First-principles data

Crystal	Symmetry	Method	Remark	Energy of mixing from Sr4Sb2O and Pb4Sb2O in the I4mm structure [meV/atom]
Sr2Pb2Sb2O	I4mm	LAK	doubtful: it includes the strain energy of another functional's geometry	-53.14